With PBE0-D3(BJ)//ωB97X-D3(BJ), we obtain for the gas-phase dissociative ionization e⁻ + Ag(Me-amd) → Ag⁺ + Me-amd + 2 e⁻ (Me-amd: N,N'-dimethylacetamidinato) (remark: not checked against measurements) a reaction threshold energy from thermochemistry at 0 K of 9.38 eV.

Calculations on the gas-phase EI fragmentation CrO2Br2 + e⁻ → [CrOBr2]⁺ + O + 2e⁻ with r2SCAN-D4//ωB97X-D3(BJ) (remark: not checked against measurements; the double hybrid and the other functionals disagree) yield a reaction threshold energy from thermochemistry at 0 K of 14.36 eV.

Calculations on the gas-phase dissociative electron attachment e⁻ + BMe2(iPr) → BMe2 + iPr⁻ with B2GP-PLYP-D3(BJ)//ωB97X-D3(BJ) (remark: not checked against measurements) yield a reaction threshold energy from thermochemistry at 0 K of 4.34 eV.

With ωB97M-V//ωB97X-D3(BJ), we obtain for the gas-phase dissociative ionization e⁻ + InMe2(NSi2H6) → InMe2 + NSi2H6⁺ (rearranged) + 2 e⁻ (remark: not checked against measurements) a reaction threshold energy from thermochemistry at 0 K of 9.44 eV.